## beta-brass (CuZn) (Pm-3m), (110) surface, 10.3 Å film
GGA-PBEsol results
electronic density of states near the Fermi level (within about 0.2 eV): 0.344 states/eV per atom

## TaVC2(11-20) slab (R-3m, no. 166), film thickness 7.7 Å
GGA-PBE results
electronic density of states near the Fermi level (within about 0.2 eV): 0.639 states/eV per atom

## Ga(0001) slab (R-3m, no. 166), film thickness 6.1 Å
GGA-PBEsol results
electronic density of states near the Fermi level (within about 0.2 eV): 0.427 states/eV per atom

## NaTl-type LiZn (Fd-3m), (111) surface, 7.1 Å film
r²SCAN results
remark: doubtful
electronic density of states near the Fermi level (within about 0.2 eV): 0.297 states/eV per atom